Simulation summary

We ran PET-OMAD-S (machine-learned potential) on tetragonal SrAuCuSi2 (space group I-4m2) (remark: without LO-TO splitting) and found that its highest optical phonon frequency at Γ is 371 1/cm.